* PH3 adsorbate on a bare m-WO3(001) slab, coverage 0.92 per nm², intact: r2SCAN+rVV10 (remark: not checked against measurements) adsorption energy (negative if bound) -0.90 eV
* amorphous Ga-Zn oxide (Ga:Zn = 2:1), nearest metal to an H on metal at an O vacancy holding two H (charge 0): r2SCAN ΔSCF (remark: not checked against measurements; a learned potential made the glass) core-level Ga 2p binding-energy shift (relative to its element's mean in the defect-free film, mean over 15 sites where that is Ga) -0.09 eV, core-level Ga 2p binding-energy shift (relative to its element's mean in the defect-free film, lowest of 15 sites where that is Ga) -0.71 eV, core-level Ga 2p binding-energy shift (relative to its element's mean in the defect-free film, highest of 15 sites where that is Ga) 0.42 eV, scatter (1σ) of the core-level Ga 2p binding-energy shift (over 15 sites where that is Ga) 0.33 eV
* monoclinic HfO2 [P21/c], vacancy of Hf next to a vacancy of O, on the O site with 3 Hf neighbours at a mean 2.08 Å, net spin 1 μB at charge +1 and 0 μB at charge 0: HSE06 (remark: the carrier changes its orbital on the way; the host also self-traps holes; from an extrapolated curve; such barriers missed their lab check, and real ones can be far lower) classical capture barrier from the configuration-coordinate curves (hole capture at charge 0) 0.00 eV
* α-quartz SiO2, Zr-Zr pair (Zr_Si–Zr_Si), net spin 0 μB at charge 0 and 1 μB at charge -1, in a metastable form at charge -1: HISS (remark: the same atoms are lower as another defect; the pair isn't bound at some charges; this method missed its lab check) transition level above valence band (0/-1) 8.16 eV, transition level below conduction band (0/-1) 0.81 eV
* near-interfacial nitrogen vacancy in the HfO2/GaN(0001) system, 6.2 Å into the GaN from interface 2, the N face, (000-1), of GaN against HfO2, at a site bonded to 4 Ga: HSE06 (remark: one site in one model; this method missed its lab check) vertical level above valence band of GaN (charge +1 to 0) 3.79 eV, relaxation energy after the vertical transition (charge +1 to 0) 0.70 eV, vertical level above valence band of GaN (charge 0 to +1) 2.24 eV, relaxation energy after the vertical transition (charge 0 to +1) 0.85 eV, mass-weighted displacement ΔQ between the charge states (+1/0) 3.7 amu^½ Å
* ZrCl4(g) + 4 SiH3N(CH3)2(g) → ZrSi2(s) + 4 CH3NCH2(g) + 2 SiCl2(g) + 8 H2(g): RPBE//rev-vdW-DF2 (remark: this method missed its lab check, putting depositions too far uphill) electronic reaction energy 8.19 eV, reaction free energy with each gas at 1 bar (200 °C) 1.77 eV, reaction free energy with each gas at 1 bar (300 °C) 0.65 eV, reaction free energy with each gas at 1 bar (400 °C) -0.49 eV
* wurtzite ZnO [P6_3mc], Pt at the Zn position, neutral, 2 unpaired electrons, Pt relaxed off the site, 1e20 defects/cm³, 300 K, relaxation-time approximation: r2SCAN + T-matrix and Boltzmann transport (remark: this method missed its lab check; leaves out scattering by the defect's spin or reorientation; rough, as an atom is too loosely held to be harmonic) phonon frequency (below which 50% of the heat is carried) 2.9 THz, phonon mean free path (below which 50% of the heat is carried) 33 nm
* bare β-Ga2O3 (010) surface, C atom (bonded to H and 2 C, and to Ga of the surface) of intact adsorbed acetylacetone (enol), coverage 0.73 per nm²: PBEsol ΔSCF on r2SCAN+rVV10 geometries (remark: not checked against measurements; the surface is metastable, as it has a lower form; at best metastable, as a reacted form is lower; a bond of the surface opens) core-level C 1s binding-energy shift (relative to C bonded to H and 2 C in gaseous Hacac) -0.14 eV
* wurtzite AlN [P63mc], Be on Al's site, charge -1, atom: N with 1 Be at 1.83 Å and 3 Al at 1.86 Å, 1.8 Å from the defect: HSE06 ΔSCF on r2SCAN geometries (remark: such values missed their lab check) core-level N 1s binding-energy shift (relative to the perfect crystal) -1.01 eV
* amorphous InGaZnO4, O atom (bonded to 1 In, 1 Ga and 1 Zn; 3.70 Å from the defect) at interstitial H (charge +1; as a hydroxyl; nearest metals Zn at 2.6 Å, In at 2.6 Å, Ga at 2.6 Å, In at 2.7 Å and Zn at 2.8 Å): HSE06 on r2SCAN geometries (remark: such values missed their lab check; a learned potential made the glass; includes a lasting rearrangement of the glass) quadrupole coupling C_Q of ¹⁷O 4.89 MHz
* nonpolar layered hexagonal Al0.75Sc0.25N with its layers held flat and silicon substituting for 2.08% of the cations and carbon for 2.08% of the anions, stress-free, one quasi-random Al35Sc12SiCN47 cell: HSE06 on r2SCAN+rVV10 geometries (remark: this method missed its lab check) theoretical band gap (counting any defect levels) 2.99 eV
* missing O atom near the interface of noncrystalline SiO2 with the β-Ga2O3(-201) surface, 1.7 Å into the β-Ga2O3 from interface 2, at a site bonded to 3 Ga: HSE06 (remark: one site in one model) net spin moment (charge state +2) 0.00 μB, shortest distance across the vacancy, Ga-Ga (charge state +2) 3.43 Å
* C [Fd-3m], W dopant on the C lattice site at the Shockley partial with 90° between its line and Burgers vector, Burgers vector 1/6⟨112⟩, line along ⟨110⟩, glide plane (111), core structure: glide set, with the double-period reconstruction, one defect per 10.1 Å of line: HSE06 on r2SCAN geometries (remark: not checked against measurements) most stable charge state (at the core, Fermi level at mid-gap) 0.00 e, most stable charge state (in the bulk, Fermi level at mid-gap) 0.00 e, transition level above the bulk valence band (+1/0, at the core) 0.92 eV, transition level above the bulk valence band (0/-1, at the core) 3.79 eV, transition level above the bulk valence band (-1/-2, at the core) 3.93 eV, transition level above the bulk valence band (+2/+1, in the bulk) 0.41 eV
* NiSi [Pnma], dissolved Cd, rich limits set by the pure elements or spontaneous vacancies, ignoring other compounds: RPBE on r2SCAN geometries (remark: the same calculation in r2SCAN missed its lab check; this route is in doubt) equilibrium activation energy of diffusion by Si vacancies, from its most stable site (Ni-rich) 1.90 eV, equilibrium activation energy of diffusion by Si vacancies, from its most stable site (Si-rich) 2.82 eV
* (0001)-oriented β-Si3N4 with surface concentrations of 6.0 × 10¹⁴ NH2/cm² and 6.0 × 10¹⁴ NH/cm², C atom (in a molecule with no bond to the surface; bonded to 2 H and 2 C) of intact adsorbed (3-aminopropyl)triethoxysilane, coverage 0.67 per nm²: r2SCAN on r2SCAN+rVV10 geometries Bader charge of C (ground state) 0.03 e, Bader charge of C (with the core hole, counting its charge) -1.07 e, adsorbate's gain of Bader electrons with the core hole (which overstates the charge transfer) 0.07
* the reaction Mo(CH2CHCH2)Cp(CO)2* → Mo(CH2CCH2)Cp(CO)2* + H* on Mo(321) precovered with 6.6 CO per nm², 1.67 nm² cell: r2SCAN+rVV10//rev-vdW-DF2 (remark: the same calculation in rev-vdW-DF2 missed its lab check on clean surfaces' barriers; an adsorbate's ring lies on the surface, and has nearly left its metal; the barrier may be far too high, as the path may not begin at the reactant's lowest pose) activation barrier from the adsorbed reactant 0.41 eV